Computed values

Calculations on cubic Ag2O [Pn-3m] with GGA-PBE (remark: doubtful) yield a shear modulus (Hill average) of 1.02 GPa, a Young's modulus (Hill average) of 3.06 GPa, an elastic constant C11 of 72.48 GPa, an elastic constant C12 of 69.18 GPa, an elastic constant C44 of 0.74 GPa and a Poisson's ratio (Hill average) of 0.493.
With MACE-MPA-0 (machine-learned potential), we obtain for Zn2HfO4 [Fd-3m] a shear modulus (Hill average) of 45.55 GPa, a Young's modulus (Hill average) of 123.3 GPa, an elastic constant C11 of 181.1 GPa, an elastic constant C12 of 120.5 GPa, an elastic constant C44 of 59.90 GPa and a highest zone-centre vibration of the computed cell of 703.5 cm⁻¹.
Calculations on CaZn3Cu2 [Cmmm] with MACE-MPA-0 (machine-learned potential) yield a shear modulus (Hill average) of 33.94 GPa, a Young's modulus (Hill average) of 86.73 GPa, a highest zone-centre vibration of the computed cell of 207.1 cm⁻¹, an energy of mixing from CaCu5 and CaZn5 in the P6/mmm structure of -27.31 meV/atom, a Poisson's ratio (Hill average) of 0.278 and a longitudinal speed of sound in a polycrystal of 4.291 km/s.
With PET-MAD-S 1.6+D3(BJ) (machine-learned potential), we obtain for Al2CS [P3m1] a shear modulus (Hill average) of 66.47 GPa, a Young's modulus (Hill average) of 163.2 GPa, an elastic constant C11 of 229.5 GPa, an elastic constant C12 of 61.25 GPa, an elastic constant C13 of 31.83 GPa and an elastic constant C33 of 195.9 GPa.
Calculations on In2PAs [Pmn21] with PET-OMat-S (machine-learned potential) yield a shear modulus (Hill average) of 28.26 GPa and a Young's modulus (Hill average) of 71.89 GPa.
With rigid-ion Morse (force field), we obtain for CoNiTi2O6 [R3] (remark: not the ground state) a shear modulus (Hill average) of 77.44 GPa, a Young's modulus (Hill average) of 201.0 GPa, a highest zone-centre vibration of the computed cell of 795.8 cm⁻¹, an energy of mixing from CoTiO3 and NiTiO3 in the R-3 structure of 0.346 meV/atom, a Poisson's ratio (Hill average) of 0.297 and a longitudinal speed of sound in a polycrystal of 7.409 km/s.
Calculations on Zr2SnSiO8 [P-1] with MACE-MPA-0 (machine-learned potential) yield a shear modulus (Hill average) of 98.72 GPa, a Young's modulus (Hill average) of 253.7 GPa and a highest zone-centre vibration of the computed cell of 762.6 cm⁻¹.
With PET-MAD-S 1.6 (machine-learned potential), we obtain for Ta3NbAs4P4 [Cm] a shear modulus (Hill average) of 87.63 GPa, a Young's modulus (Hill average) of 215.2 GPa, a highest zone-centre vibration of the computed cell of 379.0 cm⁻¹ and an energy of mixing from NbAsP and TaAsP in the Cm structure of 3.533 meV/atom.
Calculations on SnGe2SiO8 [P-1] with rigid-ion Morse (force field) yield a shear modulus (Hill average) of 143.9 GPa and a Young's modulus (Hill average) of 366.5 GPa.
With r²SCAN+D3(BJ), we obtain for BaSrHfTiO6 [Pmm2] a shear modulus (Hill average) of 100.1 GPa, a Young's modulus (Hill average) of 248.6 GPa, a highest zone-centre vibration of the computed cell of 803.7 cm⁻¹, a Poisson's ratio (Hill average) of 0.242, a longitudinal speed of sound in a polycrystal of 6.557 km/s and a transverse speed of sound in a polycrystal of 3.826 km/s.
With PET-OMat-S (machine-learned potential), we obtain for CrMn2GaN [Pmm2] a shear modulus (Hill average) of 84.04 GPa, a Young's modulus (Hill average) of 212.6 GPa and a Poisson's ratio (Hill average) of 0.265.
Calculations on Al5InP3As3 [Cm] with MACE-MPA-0 (machine-learned potential) yield a shear modulus (Hill average) of 35.72 GPa and a Young's modulus (Hill average) of 93.85 GPa.
With MACE-MPA-0 (machine-learned potential), we obtain for NaLiNb2O6 [R3] a shear modulus (Hill average) of 32.56 GPa, a Young's modulus (Hill average) of 84.29 GPa, an elastic constant C11 of 172.5 GPa, an elastic constant C12 of 76.34 GPa, an elastic constant C13 of 19.58 GPa and an elastic constant C33 of 92.05 GPa.
With PET-OMat-S (machine-learned potential), we obtain for RuNiSi2 [Pmn21] a shear modulus (Hill average) of 96.45 GPa, a Young's modulus (Hill average) of 247.5 GPa, a Poisson's ratio (Hill average) of 0.283, a longitudinal speed of sound in a polycrystal of 6.794 km/s, a transverse speed of sound in a polycrystal of 3.736 km/s and an elastic Debye temperature of 527.7 K.
Calculations on SiGeCO2 [C2221] with PBE+D3(BJ) yield a shear modulus (Hill average) of 56.31 GPa, a Young's modulus (Hill average) of 132.7 GPa, a highest zone-centre vibration of the computed cell of 896.5 cm⁻¹, an energy of mixing from Ge2CO2 and Si2CO2 in the I-4m2 structure of -9.991 meV/atom and a Poisson's ratio (Hill average) of 0.178.
Calculations on In3Al3Sb3PAs2 [Cm] with MACE-MPA-0+D3(BJ) (machine-learned potential) yield a shear modulus (Hill average) of 22.75 GPa, a Young's modulus (Hill average) of 60.51 GPa, a highest zone-centre vibration of the computed cell of 385.6 cm⁻¹, an energy of mixing from In3Al3P4As2 and In3Al3Sb4As2 in the Cm structure of 11.46 meV/atom, a Poisson's ratio (Hill average) of 0.330 and a Vickers hardness (empirical estimate) of 3.436 GPa.
With GGA-PBE, we obtain for Ga4AsP3 [P-43m] a shear modulus (Hill average) of 48.43 GPa, a Young's modulus (Hill average) of 118.8 GPa, a highest zone-centre vibration of the computed cell of 338.0 cm⁻¹, an energy of mixing from GaAs and GaP in the F-43m structure of 7.357 meV/atom, a Poisson's ratio (Hill average) of 0.226 and a Vickers hardness (empirical estimate) of 7.313 GPa.
With PET-OMat-S (machine-learned potential), we obtain for CoAl5 [P2/m] a shear modulus (Hill average) of 43.89 GPa, a Young's modulus (Hill average) of 114.8 GPa, a Poisson's ratio (Hill average) of 0.308, a longitudinal speed of sound in a polycrystal of 6.580 km/s, a transverse speed of sound in a polycrystal of 3.466 km/s and an elastic Debye temperature of 471.2 K.
Calculations on CuAu-ordered InGaP2 [P-4m2] with PET-MAD-S 1.6+D3(BJ) (machine-learned potential) yield a shear modulus (Hill average) of 39.52 GPa, a Young's modulus (Hill average) of 100.7 GPa, an energy of mixing from InP and GaP in the F-43m structure of 26.55 meV/atom, a Poisson's ratio (Hill average) of 0.274, a longitudinal speed of sound in a polycrystal of 5.287 km/s and a transverse speed of sound in a polycrystal of 2.950 km/s.
Calculations on Fe2CoNi [Pmmm] with SevenNet-0 (machine-learned potential) yield a shear modulus (Hill average) of 49.95 GPa and a Young's modulus (Hill average) of 136.0 GPa.
With PBE+D3(BJ), we obtain for BiSbSeTe2 [R3m] a shear modulus (Hill average) of 24.42 GPa, a Young's modulus (Hill average) of 60.54 GPa, an elastic constant C11 of 82.58 GPa, an elastic constant C12 of 19.95 GPa, an elastic constant C13 of 26.12 GPa and an elastic constant C33 of 47.76 GPa.
Calculations on In2Ga2SSe3 [P3m1] with PBE+D3(BJ) yield a shear modulus (Hill average) of 16.09 GPa, a Young's modulus (Hill average) of 40.78 GPa, an elastic constant C11 of 76.11 GPa and an elastic constant C12 of 22.99 GPa.
With MACE-MPA-0+D3(BJ) (machine-learned potential), we obtain for MgZnSnO4 [Pmc21] a shear modulus (Hill average) of 46.43 GPa, a Young's modulus (Hill average) of 119.6 GPa, a highest zone-centre vibration of the computed cell of 697.0 cm⁻¹, a Poisson's ratio (Hill average) of 0.288, a longitudinal speed of sound in a polycrystal of 5.329 km/s and a transverse speed of sound in a polycrystal of 2.908 km/s.
Calculations on Sn8Ge4Pb3Si [P3m1] with PET-OMAD-S (machine-learned potential) yield a shear modulus (Hill average) of 17.97 GPa, a Young's modulus (Hill average) of 47.28 GPa, an elastic constant C11 of 67.31 GPa, an elastic constant C12 of 32.93 GPa, an elastic constant C13 of 26.17 GPa and an elastic constant C33 of 80.44 GPa.
Calculations on ScInAl2N4 [P2/m] with GGA-PBEsol yield a shear modulus (Hill average) of 146.5 GPa and a Young's modulus (Hill average) of 360.7 GPa.
Calculations on PtCu5 [P-3m1] with MACE-MPA-0 (machine-learned potential) yield a shear modulus (Hill average) of 58.09 GPa, a Young's modulus (Hill average) of 154.7 GPa, an elastic constant C11 of 263.1 GPa, an elastic constant C12 of 117.4 GPa, an elastic constant C13 of 92.90 GPa and an elastic constant C33 of 245.4 GPa.
With SevenNet-0 (machine-learned potential), we obtain for Al5In3O12 [P1] a shear modulus (Hill average) of 87.10 GPa, a Young's modulus (Hill average) of 224.3 GPa, a highest zone-centre vibration of the computed cell of 688.9 cm⁻¹, an energy of mixing from In2O3 and Al2O3 in the Pbcn structure of 37.63 meV/atom, a Poisson's ratio (Hill average) of 0.288 and a longitudinal speed of sound in a polycrystal of 7.184 km/s.
Calculations on Lu4Al3GaO12 [R3] with MACE-MPA-0 (machine-learned potential) yield a shear modulus (Hill average) of 83.54 GPa, a Young's modulus (Hill average) of 217.9 GPa, a highest zone-centre vibration of the computed cell of 677.5 cm⁻¹ and an energy of mixing from LuAlO3 and LuGaO3 in the R32 structure of -0.939 meV/atom.
With MACE-MPA-0+D3(BJ) (machine-learned potential), we obtain for Lu4S5O [C2] a shear modulus (Hill average) of 29.70 GPa, a Young's modulus (Hill average) of 80.11 GPa, a highest zone-centre vibration of the computed cell of 386.2 cm⁻¹, an energy of mixing from Lu2S3 and Lu2O3 in the R-3c structure of 102.4 meV/atom, a Poisson's ratio (Hill average) of 0.348 and a longitudinal speed of sound in a polycrystal of 4.298 km/s.
With MACE-MPA-0+D3(BJ) (machine-learned potential), we obtain for Bi3Te2Se [P3m1] a shear modulus (Hill average) of 17.96 GPa, a Young's modulus (Hill average) of 47.16 GPa, an elastic constant C11 of 70.46 GPa, an elastic constant C12 of 26.65 GPa, an elastic constant C13 of 33.17 GPa and an elastic constant C33 of 53.11 GPa.
With PET-MAD-S 1.6 (machine-learned potential), we obtain for NbWSi4 [P21/m] a shear modulus (Hill average) of 158.8 GPa and a Young's modulus (Hill average) of 366.5 GPa.
With GGA-PBEsol, we obtain for Sc2InN3 [Immm] a shear modulus (Hill average) of 127.7 GPa, a Young's modulus (Hill average) of 315.9 GPa, a Poisson's ratio (Hill average) of 0.237, a longitudinal speed of sound in a polycrystal of 7.940 km/s, a transverse speed of sound in a polycrystal of 4.663 km/s and an elastic Debye temperature of 679.3 K.